First-principles data

## cubic BaKAs in #216
HSE06 results
bulk modulus B_0: 24 GPa

## orthorhombic Be2Mg3Se4Te in #44
PET-OMAD-S (machine-learned potential) results
bulk modulus B_0: 49 GPa

## CoAu2Sn4 in C2/m
MACE-MPA-0 (machine-learned potential) results
bulk modulus B_0: 74 GPa

## triclinic CuNaI6 in #2
PET-OMAD-S (machine-learned potential) results
bulk modulus B_0: 8 GPa

## cubic Ir7Cr in #225
r2SCAN results
remark: doubtful
bulk modulus B_0: 345 GPa

## tetragonal Mo8W in #139
PBEsol results
bulk modulus B_0: 285 GPa

## tetragonal In3WHf4 in #123
MACE-MPA-0 (machine-learned potential) results
bulk modulus B_0: 110 GPa

## tetragonal ZnFeTi4 in #123
MACE-MPA-0 (machine-learned potential) results
bulk modulus B_0: 136 GPa

## Hf4BO3 in Pm-3m
PBEsol results
bulk modulus B_0: 217 GPa

## cubic Sn3Pu in #221
MACE-MPA-0 (machine-learned potential) results
remark: not the ground state
bulk modulus B_0: 76 GPa

## rhombohedral Na2BrI in #166
PBEsol+D3 results
bulk modulus B_0: 22 GPa

## trigonal ThNa2As2 in #164, using the Na2ThP2 cell parameters
MACE-MPA-0 (machine-learned potential) results
bulk modulus B_0: 64 GPa

## orthorhombic CdAg2SiSeTe3 in #39, 42% unlike-species pairs, Cm ordering
PET-OMAD-S (machine-learned potential) results
bulk modulus B_0: 47 GPa

## rhombohedral Ir3Sc4 in #166
SevenNet-0 (machine-learned potential) results
bulk modulus B_0: 120 GPa

## cubic Kr (krypton) in #229
PET-OMat-S+D3(BJ) (machine-learned potential) results
bulk modulus B_0: 4 GPa
experiment: Kr (solid, Fm-3m): bulk modulus = 3.34 GPa (4 K, piston-cylinder compression)

## orthorhombic Li3BrI2 in #44
LDA results
bulk modulus B_0: 19 GPa